[r2SCAN+rVV10] HfO2 (amorphous, 6.7 surface F per nm²), surface Hf atom (bonded to 5 O and F, and to Cl of the adsorbate; 3.3 Å below the adsorbate-free surface's top heavy atom) beside intact adsorbed BCl3, at a coverage of 0.84/nm² (remark: one small patch, and a learned potential made the glass; the surface is metastable, as it has a lower form): shortest bond length Hf-O = 1.98 Å, longest bond length Hf-O = 2.53 Å, bond length Hf-F = 2.10 Å, bond length Hf-Cl (to the adsorbate) = 2.62 Å